At the r2SCAN level, Sr3CaIr8 (R3m) shows a main component Vzz of the EFG tensor at Ca of -0.01 ×10²¹ V/m².
According to r2SCAN+rVV10, triclinic C9H8MnO8 (P-1, triclinic) has a main component Vzz of the EFG tensor at Mn of -2.17 ×10²¹ V/m², a η of the EFG at Mn of 0.56, a Mn quadrupolar coupling constant CQ (absolute value) of 17.3 MHz and a Mn NQR frequency ν_NQR (highest line) of 4.93 MHz.
According to r2SCAN+rVV10, rhombohedral Br8 Ca3 Sn1 (R-3m, rhombohedral) has a main component Vzz of the EFG tensor at Ca of 0.82 ×10²¹ V/m², a η of the EFG at Ca of 0.30, a Ca quadrupolar coupling constant CQ (absolute value) of 0.805 MHz, a Ca NQR frequency ν_NQR (highest line) of 0.171 MHz, a main component Vzz of the EFG tensor at Sn of 2.44 ×10²¹ V/m² and a η of the EFG at Sn of 0.00.
According to r2SCAN, tetragonal Ge4 Mg1 Ru1 (I4/mcm, tetragonal) has a main component Vzz of the EFG tensor at Mg of -2.59 ×10²¹ V/m², a η of the EFG at Mg of 0.00, a Mg quadrupolar coupling constant CQ (absolute value) of 12.4 MHz, a Mg NQR frequency ν_NQR (highest line) of 3.73 MHz, a main component Vzz of the EFG tensor at Ru of 0.62 ×10²¹ V/m² and a η of the EFG at Ru of 0.00.
At the r2SCAN+rVV10 level, rhombohedral Cl6 Np1 (R-3, rhombohedral) shows a main component Vzz of the EFG tensor at Cl of 7.59 ×10²¹ V/m², a η of the EFG at Cl of 0.02, a Cl quadrupolar coupling constant CQ (absolute value) of 15.0 MHz and a Cl NQR frequency ν_NQR (highest line) of 7.50 MHz.
At the r2SCAN level, AgNbO3 (R-3) shows a main component Vzz of the EFG tensor at O of 2.00 ×10²¹ V/m², a η of the EFG at O of 0.80, an O quadrupolar coupling constant CQ (absolute value) of 1.24 MHz and an O NQR frequency ν_NQR (highest line) of 0.338 MHz.
At the r2SCAN level, monoclinic Al1 Mg2 Pd2 (C2/c, monoclinic) shows a main component Vzz of the EFG tensor at Mg of 1.23 ×10²¹ V/m², a η of the EFG at Mg of 0.69, a Mg quadrupolar coupling constant CQ (absolute value) of 5.91 MHz, a Mg NQR frequency ν_NQR (highest line) of 1.64 MHz, a main component Vzz of the EFG tensor at Pd of -12.8 ×10²¹ V/m² and a η of the EFG at Pd of 0.22.
According to r2SCAN, tetragonal Ni1 Ru4 V3 (I4/mmm, tetragonal) has a main component Vzz of the EFG tensor at Ni of -1.71 ×10²¹ V/m², a η of the EFG at Ni of 0.00, a Ni quadrupolar coupling constant CQ (absolute value) of 6.69 MHz, a Ni NQR frequency ν_NQR (highest line) of 3.35 MHz, a main component Vzz of the EFG tensor at Ru of 2.84 ×10²¹ V/m² and a η of the EFG at Ru of 0.41.